Simulation summary

## bare monoclinic HfO2(-111), C atom (in C5HF6O2; bonded to 3 F and C; C-F 1.34 to 1.35 Å, C-C 1.55 Å) of reacted hexafluoroacetylacetone (enol) (split into C5HF6O2 (on Hf) and H (on O)), coverage 0.76 per nm²
r2SCAN+rVV10 results
remark: other products may be lower
height z (z = 0 at the top heavy atom of the adsorbate-free surface): 2.6 Å

## *NHN → *N$_{2}$ + *H on the Hf/N-terminated HfN(100) facet
r2SCAN+rVV10//rev-vdW-DF2 results
remark: not checked against measurements; the program warned about an electronic state
reaction energy with each species adsorbed separately: -0.19 eV

## Si at the Σ11 (332)[1$\bar{1}$0] STGB in bcc Mo, most stable interstitial site, solute coverage of 1 atom per 0.93 nm²
r²SCAN results
remark: this method missed its lab check
energy of the segregated solute minus that of the solute on a substitutional site in bulk Mo: -0.01 eV

## diamond (carbon), substitutional Ni atom (Ni$_\text{C}$), global-minimum configuration found for each charge state
r²SCAN results
triply degenerate eigenvalue of the elastic dipole tensor (q = -1, E$_{F}$ = E$_{v}$, > 0 for dilatation of the crystal): 25.2 eV

## trigonal Pd$_{2}$Al$_{3}$ [P$\bar{3}$m1, trigonal], Pd self-interstitial (Pd$_\text{i}$)
r²SCAN results
remark: not checked against measurements
effective E$_{f}$ of the defect in stoichiometric material at 300 °C: 0.60 eV

## rock salt GaN with B on 4.17% of the cation sites, stress-free, one quasi-random Ga46B2N48 cell
r2SCAN+rVV10 results
cell volume divided by the number of cation sites: 18.81 Å³

## Pca2_1 Hf$_{0.5}$Zr$_{0.5}$O$_{2}$ (100) slab in vacuum (6 cation layers), polar axis c, Hf and Zr in alternate planes, 1×2 cell, bare, doped with 2 N for O and 1 O vacancy per 51 Å² cell, dopants in the second cation layer at the face with the lower vacuum level before doping
one-shot HSE06 on r2SCAN+rVV10 orbitals and geometries results
remark: not checked against measurements; the k-mesh can miss a band edge
ionisation energy (face with the higher vacuum level before doping): 7.95 eV
ionisation energy (face with the lower vacuum level before doping): 7.96 eV
electron affinity (face with the higher vacuum level before doping): 2.99 eV
electron affinity (face with the lower vacuum level before doping): 3.00 eV
calculated bandgap energy (counting any surface states): 4.96 eV

## SiH$_{2}$I$_{2}$* on Si-terminated CoSi$_{2}$(111)
RPBE//rev-vdW-DF2 results
remark: the same calculation in rev-vdW-DF2 missed its lab check
chemisorption or physisorption energy (negative if bound): 0.24 eV
formation energy (gas-phase references: HI, SiH$_{4}$, H$_{2}$): -0.99 eV

## Cu-decorated Mo(110)–bcc Ta(110) coincidence interface, one impurity atom per 0.63 nm², near-coincidence match of 9:8 surface cells, in-plane rotation 19.5°, misfit accommodated by straining the tantalum 1.1% and 1.1%
PBEsol results
remark: the same calculation in r2SCAN missed its lab check; an idealized interface, with no sites tried inside the Ta; an atom of the conductor has entered the other material
Rice-Wang embrittlement energy per solute atom, signed negative for embrittlers and positive for cohesion enhancers, solute ending up on the Ta fracture surface: -1.38 eV

## AlN(10$\bar{1}$0) surface with each top-layer Al capped by one NH$_{2}$ and each top-layer N by one H, band of the symmetric N-H stretch of hydrogen-bonded NH2 bonded to Al (one mode per cell) at the reacting site after the step N-H* + Hf(NMe2)4 → N-Hf(NMe2)3* + HNMe2, 0.9 nm² supercell
r2SCAN+rVV10 results
remark: the product may have lower forms
mean length of the bonds involved in the stretch: 1.016 Å
H···N hydrogen-bond length: 2.19 Å

## AlH2Cp adsorbed on Al/Co-terminated CoAl(110)
detailed balance with unit sticking on RPBE//rev-vdW-DF2 results
remark: the same calculation in rev-vdW-DF2 missed its lab check on binding energies
log10 of the desorption rate constant in s⁻¹ at 200 °C: -4.9
log10 of the desorption rate constant in s⁻¹ at 300 °C: -0.7
log10 of the desorption rate constant in s⁻¹ at 400 °C: 2.2

## tetragonal (P42/nmc) ZrO2 with S on 3.12% of the anion sites, stress-free, Zr32O62S2 cell
r2SCAN+rVV10 results
remark: this method missed its lab check; the tetragonal cell is distorted, and is tetragonal only on average; functionals disagree widely
one third of the trace of the static dielectric tensor at fixed strain: 51.4
lowest principal low-frequency permittivity at constant strain, electronic plus ionic: 19.8
intermediate principal value of the clamped static dielectric tensor: 48.9
ε$_{max}$^S (static, largest principal value): 85.7